Calculated properties

Compound & Space group & Case & Method & Remark & Result & measured \\
\hline
selenium disulfide (SeS$_2$) & No. 205 & - & SCAN & doubtful: it includes the strain energy of another functional's geometry & relative energy E$_{rel}$ (reference: R-3m structure) 248.5 meV atom⁻¹ & - \\
In$_3$Al$_3$P$_4$As$_2$ & No. 156 & +2% biaxial strain in the (0001) plane & MS0 & - & atomic volume 24.7 Å3/atom & - \\
GdHfN$_2$ & No. 166 & - & PET-OMat-S (machine-learned potential) & without LO-TO splitting & highest Γ-point phonon frequency 528 cm^-1 & - \\
TlPbI3 & Pnma & - & r2SCAN & - & D$_{calc}$ 6.290 g cm⁻³; mean nearest-neighbour distance 3.278 Å; unit-cell parameter a 10.19 Å; lattice constant b 4.682 Å; lattice constant c 17.54 Å; mean distance between the I site and its first-shell neighbors 3.792 Å & TlPbI3 (perovskite-like): density = 6.6 g/cm³ \\